First-principles data

Compound, Space group, Functional, Result
C16H18N2, "P-1, triclinic", r2SCAN+rVV10, field gradient Vzz (N) -10.5 ×10²¹ V/m²; field gradient's asymmetry (N) 0.30; quadrupole coupling size (N) 5.20 MHz; highest NQR line (N) 4.30 MHz
FeRh4VZn2, "P4/mmm, tetragonal", DFT (r2SCAN), field gradient Vzz (V) 0.66 ×10²¹ V/m²; field gradient's asymmetry (V) 0.00; quadrupole coupling size (V) 0.831 MHz; highest NQR line (V) 0.178 MHz; field gradient Vzz (Fe) -0.04 ×10²¹ V/m²; field gradient's asymmetry (Fe) 0.00
O7Ru2Sb2, "Fd-3m, cubic", DFT (r2SCAN), field gradient Vzz (Ru) -2.53 ×10²¹ V/m²; field gradient's asymmetry (Ru) 0.00; quadrupole coupling size (Ru) 28.1 MHz; highest NQR line (Ru) 8.43 MHz; field gradient Vzz (Sb) 6.42 ×10²¹ V/m²; field gradient's asymmetry (Sb) 0.00
La6As2P3Te, C2/m, r2SCAN+rVV10, field gradient Vzz (As) 0.38 ×10²¹ V/m²; field gradient's asymmetry (As) 0.85; quadrupole coupling size (As) 2.88 MHz; highest NQR line (As) 1.60 MHz; field gradient Vzz (Te) -1.26 ×10²¹ V/m²; field gradient's asymmetry (Te) 0.14
Ge2OSc2Sr2, "I4/mmm, tetragonal", DFT (r2SCAN), field gradient Vzz (Sr) 1.91 ×10²¹ V/m²; field gradient's asymmetry (Sr) 0.00; quadrupole coupling size (Sr) 14.1 MHz; highest NQR line (Sr) 2.35 MHz; field gradient Vzz (Sc) -1.89 ×10²¹ V/m²; field gradient's asymmetry (Sc) 0.64
MnOSSr, "Pnma, orthorhombic", DFT (r2SCAN), field gradient Vzz (Sr) 6.09 ×10²¹ V/m²; field gradient's asymmetry (Sr) 0.75; quadrupole coupling size (Sr) 44.9 MHz; highest NQR line (Sr) 7.14 MHz; field gradient Vzz (Mn) -6.95 ×10²¹ V/m²; field gradient's asymmetry (Mn) 0.39
antiperovskite InNPr3, "Pm-3m, cubic", r2SCAN+rVV10, field gradient Vzz (In) 0.00 ×10²¹ V/m²; field gradient Vzz (N) 0.00 ×10²¹ V/m²
As2GeY4, "I-42d, tetragonal", DFT (r2SCAN), field gradient Vzz (As) 8.05 ×10²¹ V/m²; field gradient's asymmetry (As) 0.11; quadrupole coupling size (As) 60.5 MHz; highest NQR line (As) 30.3 MHz